First-principles data

At the optB88-vdW//r2SCAN+rVV10 level, bis(ethylbenzene)molybdenum adsorbed on a full inhibitor layer of butanethiol (bound by BuSH → C4H9S* + ½ H2; 5.9 per nm²) on Mo(110) (clean surface) (lateral cell area: 1.54 nm²) (remark: not checked against measurements; a structure isn't fully relaxed) shows a molecular adsorption energy (negative if bound) of -0.65 eV.
According to HSE06-D3(BJ)//r2SCAN+rVV10, MoO2Cl2 adsorbed on a full inhibitor layer of (dimethylamino)trimethylsilane (bound by SiMe3(NMe2) + H* → SiC3H9* + C2H7N; 2.5 per nm²), less one molecule per cell, on amorphous Si2N2O slab bearing NH2 (1.7 nm⁻²), OH (3.4 nm⁻²) and NH (3.4 nm⁻²) (lateral cell area: 1.18 nm²) (remark: not checked against measurements; one patch of a glass that a learned potential made; the slab has a lower form) has a molecular adsorption energy (negative if bound) of -1.27 eV.
According to ωB97M-V//r2SCAN+rVV10, acetone adsorbed on amorphous Al2O3 with 7.2 OH per nm² (1.11 nm² cell) (remark: not checked against measurements; includes a surface proton's move; one patch of a glass that a learned potential made; the slab has a lower form) has a molecular adsorption energy (negative if bound) of -1.15 eV.
According to HSE06-D3(BJ)//r2SCAN+rVV10, PCl3 adsorbed on Si(100)-(2×1):H with one H per dimer atom (lateral cell area: 1.18 nm²) (remark: not checked against measurements) has a molecular adsorption energy (negative if bound) of -0.47 eV.